r²SCAN run on monoclinic K2O6Pu3 [C2/m, #12] finished: magnetic moment per atom = 1.27 μB/atom
r²SCAN+rVV10 run on triclinic C3H5N5O6 [P-1, #2] finished: stiffness matrix element C24 = -4.4 GPa, stiffness matrix element C25 = 2.4 GPa, stiffness matrix element C26 = -1.7 GPa, stiffness matrix element C34 = 0.1 GPa, stiffness matrix element C35 = -2.7 GPa, stiffness matrix element C36 = 2.1 GPa
r²SCAN run on hexagonal Ge2In3RuSc3 [P-62m, #189] finished: λ_dip (reflectance) = 650 nm, minimum reflectance of the dip = 47 %
r²SCAN+rVV10 shifted to the HSE06 gap run on triclinic C13H7ClF3NO2S [P-1, #2] finished: refractive index for 589 nm light polarised at an angle of 34° to the a-axis = 1.70, n (λ = 589 nm, E at 30° to b) = 1.91, n at 589 nm along the indicatrix axis 29° from the crystallographic c axis = 2.19
r²SCAN run on rhombohedral BaCr2O8Tl2 [R-3m, #166] finished: CBM effective mass = 7.30 m_e
r²SCAN shifted to the HSE06 gap run on orthorhombic Ba2O7Sb2 [Imma, #74] finished: photon energy at which the direct absorption coefficient reaches 1 μm⁻¹ = 3.68 eV, calculated optical absorption onset relative to E_g = 0.82 eV, photon energy at which the direct absorption coefficient reaches 10 μm⁻¹ = 4.60 eV, absorption coefficient at 589 nm from direct transitions = 0.00 per μm, maximum theoretical PV efficiency for a 0.5-micrometer-thick absorber (direct absorption only) = 0.6 %
r²SCAN+rVV10 run on rhombohedral Ag2BiI6Na [R3, #146] finished: volume = 35.6 Å³ per atom
r²SCAN+rVV10 run on Tl2TeSe4 [C2/m] finished: shortest Se–Se distance = 2.38 Å, Te–Se nearest-neighbor distance = 2.82 Å, Tl–Se nearest-neighbor distance = 3.32 Å